formula  space group  theory  result
HfP2S6  Fdd2  r2SCAN+rVV10 shifted to the HSE06 gap  real part of the refractive index for E ∥ a at 589 nm 2.31; refractive index for 589 nm light polarised parallel to the b-axis 2.41; index of refraction for c-polarized light (589 nm) 2.56
NpTl2RbF8  I-4m2  r2SCAN shifted to the HSE06 gap  refractive index at 589 nm (E ⊥ c) 1.86; index of refraction for c-polarized light (589 nm) 1.83
Pu3ScNa4S8  R-3m  r2SCAN shifted to the HSE06 gap  refractive index at 589 nm (E ⊥ c) 3.01; index of refraction for c-polarized light (589 nm) 2.29
BaMg2Hf2O7  I4/mmm  r2SCAN shifted to the HSE06 gap  refractive index at 589 nm (E ⊥ c) 1.96; index of refraction for c-polarized light (589 nm) 1.94